Simulation summary

r2SCAN run on Cs2AgMoCl6 in Fm-3m, cubic finished: mean atomic volume = 28.1 Å³/atom
PBE run on Fe2SbF9 in C2, monoclinic finished: mean atomic volume = 14.4 Å³/atom